SrCaZnN2 (Cmcm) by MACE-MPA-0 (machine-learned potential) → bulk modulus B0 71 GPa
In6As5Sb (Cm, #8) by PET-OMAD-S (machine-learned potential) → bulk modulus B0 51 GPa
Sn3TiS8 (R-3m, #166) by PBE → bulk modulus B0 38 GPa
SnSi2Ge3N8 (Pm, #6) by PET-OMat-S+D3(BJ) (machine-learned potential) → bulk modulus B0 159 GPa
AuAg3Mg4 (Im-3m, #229) by PBEsol → bulk modulus B0 78 GPa
Pb3GeSe4 (I4/mmm, #139) by LDA → bulk modulus B0 62 GPa
Nb (Im-3m, #229) by PBEsol → bulk modulus B0 182 GPa [lab value: bulk modulus = 171 GPa (isothermal, K' fixed at ultrasonic value, high-pressure X-ray diffraction)]
Co3Al4 (Cm) by EAM (force field) → bulk modulus B0 92 GPa
AsPNb2O8 (Pc, #7) by SevenNet-0 (machine-learned potential) → bulk modulus B0 54 GPa
BiNbLi2O6 (R-3, #148) by PBE → bulk modulus B0 119 GPa
Ge3Si7 (Imm2, #44) by PBE → bulk modulus B0 80 GPa
Pd2SiGe (Pmc21) by PET-MAD-S 1.6 (machine-learned potential) → bulk modulus B0 133 GPa
B2Nb2S7O (Cm, #8) by MACE-MPA-0 (machine-learned potential) → bulk modulus B0 69 GPa
Ru2TiWO8 (Cmm2, #35) by PET-MAD-S 1.6 (machine-learned potential) → bulk modulus B0 234 GPa
tetrataenite (NiFe) by MEAM (force field) → bulk modulus B0 180 GPa
In2PAs (I-42d, #122) by PET-OMAD-S (machine-learned potential) → bulk modulus B0 59 GPa
NiPd (P-6m2, #187) by MEAM (force field) → bulk modulus B0 185 GPa
Bi2Sb2S3Se3 (Cm) by PET-OMAD-S+D3(BJ) (machine-learned potential) → bulk modulus B0 43 GPa
Ga2MgBe9 (P-62m, #189) by PET-OMAD-S (machine-learned potential) → bulk modulus B0 85 GPa
VMnCrAlO6 (R3) by PET-OMat-S (machine-learned potential) → bulk modulus B0 184 GPa
SnGeSe2S2 (C2, #5) by PET-OMat-S (machine-learned potential) → bulk modulus B0 20 GPa
Nb4Ta2CN2 (C2, #5) by PET-OMat-S (machine-learned potential) → bulk modulus B0 244 GPa
MgGeTiSnO6 (R3, #146) by MACE-MPA-0 (machine-learned potential) → bulk modulus B0 113 GPa
hexagonal perovskite NiRbCl3 by MACE-MPA-0+D3(BJ) (machine-learned potential) (remark: not the ground state) → bulk modulus B0 22 GPa